BaSrZrNbO₆ (R3̄) / DD-r2SCANH with spin-orbit coupling / computed band gap 2.60 eV
SnTa₂O₆ (P1̄) / hybrid DFT (HSE06) / computed band gap 3.77 eV
TlCd₂InO₂(OH)₄F₂ (P1) / HSE06+D3 / computed band gap 2.82 eV
HgZnGeS₄ (I4̄) / HSE06+D3 / computed band gap 2.92 eV